| crystal | space group | system | method | remark | result |
|---|---|---|---|---|---|
| PtNiCuAl3 | P4mm | - | PBEsol | - | density of states within about 0.2 eV of the Fermi level 0.302 states/eV per atom; shear modulus (Hill average) 55.19 GPa; Young's modulus (Hill average) 149.0 GPa; elastic constant C11 189.8 GPa; elastic constant C12 150.1 GPa; elastic constant C13 152.2 GPa |
| CuV | Cmmm, No. 65 | - | TASK | - | density of states within about 0.2 eV of the Fermi level 0.996 states/eV per atom; mean Fermi velocity 2.968 10⁵ m/s |
| Au5Mo | Cmmm, No. 65 | - | AM05 | not the ground state | density of states within about 0.2 eV of the Fermi level 0.845 states/eV per atom; spin polarisation near the Fermi level -12.45 %; largest spin moment on one atom 1.508 μB |
| AgNiTi2 | P4/mmm, No. 123 | - | HSE06 | - | density of states within about 0.2 eV of the Fermi level 1.019 states/eV per atom; mean Fermi velocity 3.235 10⁵ m/s |
| AgAl | Cmcm | - | LDA | - | density of states within about 0.2 eV of the Fermi level 0.245 states/eV per atom |
| MoWSi4 | Cmmm | - | vdW-DF3-opt1 | - | density of states within about 0.2 eV of the Fermi level 0.084 states/eV per atom |
| Cd2Sn2Se3Te | Pm, No. 6 | constrained to the Zn2Cd2Se3Te lattice | LDA | - | density of states within about 0.2 eV of the Fermi level 0.086 states/eV per atom |
| Ga2NiRhLa | I-4m2, No. 119 | constrained to the SrRhNiGa2 lattice | TM | - | density of states within about 0.2 eV of the Fermi level 0.634 states/eV per atom |
| Ba5Mg | P-62m | - | LDA | - | density of states within about 0.2 eV of the Fermi level 1.337 states/eV per atom |
| GaInCu2Ti2 | P-6m2, No. 187 | - | rVV10 | - | density of states within about 0.2 eV of the Fermi level 0.953 states/eV per atom |
| AlB2-type CaSi2 | P6/mmm, No. 191 | - | M06-SX | - | density of states within about 0.2 eV of the Fermi level 0.365 states/eV per atom; mean Fermi velocity 9.532 10⁵ m/s |
| CuPtSc | Cmcm, No. 63 | - | HSE03 | - | density of states within about 0.2 eV of the Fermi level 0.499 states/eV per atom |
| GaW2C | R3m, No. 160 | under biaxial strain of -1.2% in the (0001) plane | vdW-DF-cx | - | density of states within about 0.2 eV of the Fermi level 0.585 states/eV per atom; mean Fermi velocity 3.995 10⁵ m/s |
| IrBa | R-3m, No. 166 | pressure: 6 GPa | r2SCAN+SOC | - | density of states within about 0.2 eV of the Fermi level 0.727 states/eV per atom; largest spin moment on one atom 0.006 μB |
| RhNb | P4/mmm, No. 123 | under biaxial strain of +1.6% in the (100) plane | LDA | - | density of states within about 0.2 eV of the Fermi level 0.824 states/eV per atom; mean Fermi velocity 6.174 10⁵ m/s; energy relative to the unstrained cell 10.32 meV/atom; mean in-plane stress, positive in tension 7.103 GPa |
| In3CuY | I4mm, No. 107 | - | r2SCAN+SOC | - | density of states within about 0.2 eV of the Fermi level 0.209 states/eV per atom |
| MoV3 | Fm-3m, No. 225 | - | MS2 | - | density of states within about 0.2 eV of the Fermi level 1.490 states/eV per atom; mean Fermi velocity 4.011 10⁵ m/s |
| Hf4CO | P2/m, No. 10 | - | HSE06 | - | density of states within about 0.2 eV of the Fermi level 0.534 states/eV per atom; shear modulus (Hill average) 103.1 GPa; Young's modulus (Hill average) 258.0 GPa; Poisson's ratio (Hill average) 0.251; longitudinal speed of sound in a polycrystal 4.899 km/s; transverse speed of sound in a polycrystal 2.823 km/s |
| Ni3Rh | Pm-3m | - | HSE06 | - | density of states within about 0.2 eV of the Fermi level 0.346 states/eV per atom; spin polarisation near the Fermi level -52.67 %; shear modulus (Hill average) 91.27 GPa; Young's modulus (Hill average) 233.6 GPa; elastic constant C11 218.5 GPa; elastic constant C12 155.7 GPa |
| AuCuBa2O4 | P4/mmm, No. 123 | - | PBEsol+D3(BJ) | - | density of states within about 0.2 eV of the Fermi level 0.726 states/eV per atom; largest spin moment on one atom 0.000 μB |
| NiTiZr | P4/nmm, No. 129 | constrained to the ZrTiPd lattice | PBEsol | - | density of states within about 0.2 eV of the Fermi level 1.142 states/eV per atom |
| BaCaAu2Ag2 | P-3m1 | at 2 GPa | r2SCAN+D3(BJ) | - | density of states within about 0.2 eV of the Fermi level 0.286 states/eV per atom |
| CoHfSrAs2 | I-4m2, No. 119 | - | r2SCAN+rVV10 | - | density of states within about 0.2 eV of the Fermi level 0.374 states/eV per atom; spin polarisation near the Fermi level -75.35 %; largest spin moment on one atom 1.536 μB |
| AlAuLiCa | Cmc21, No. 36 | constrained to the CaMgAuAl lattice | r2SCAN+SOC | - | density of states within about 0.2 eV of the Fermi level 0.420 states/eV per atom |